Simulation summary

compound, space group, theory, bulk modulus [GPa]
KCa4P2Br3, "R-3m, #166", r2SCAN, 34
Hf2Se3, "P63/mmc, #194", r2SCAN+rVV10, 41